According to r2SCAN meta-GGA, the (001) facet of Os8TaC in Cmcm has a work function Φ of 5.1 eV.
According to r2SCAN meta-GGA, the (312) surface of Sc2Au4ZnAl in P4/mmm has a work function Φ of 4.0 eV.
According to r2SCAN meta-GGA, the (10-1) surface of MnCoSi2 in P21 has a work function Φ of 4.8 eV.
According to r2SCAN meta-GGA, the (010) facet of Mn3TiSc2Si3 in Amm2 has a work function Φ of 3.0 eV.